Calculated properties

Task: estimate the r2SCAN+rVV10 result for the etch step CH2F2(g) → CH2F (on 1 La and 1 O) + F (on 3 La), with the surface's La-O formed (CH2F2 breaking its C-F bond) on bare (0001) surface of hexagonal La$_{2}$O$_{3}$ (computational cell spanning 1.20 nm² in the surface plane) (remark: charges from the smooth valence density).
Answer: partial charge (Bader) on the reacting lanthanum at the transition state 2.13 e, partial charge (Bader) on the reacting oxygen at the transition state -1.23 e, partial charge (Bader) on the reacting carbon at the transition state 0.83 e and partial charge (Bader) on the reacting fluorine at the transition state -0.68 e